an As vacancy in the interfacial region of pseudomorphic Al0.25Ga0.75As on GaAs(001) (distance into Al0.25Ga0.75As from interface 1: 5.0 Å, first coordination shell of 1 Al and 3 Ga) was studied in HSE06 (remark: one site in one model; a metastable level; this method missed its lab check), where its defect level above the GaAs VBM for a change of charge from +3 to +2 with atoms frozen in the initial-state geometry equals 0.39 eV, its reorganization energy in the final charge state, q = +3 → +2 equals 0.35 eV and its configuration-coordinate difference ΔQ between the +3 and +2 charge states equals 4.8 amu^½ Å.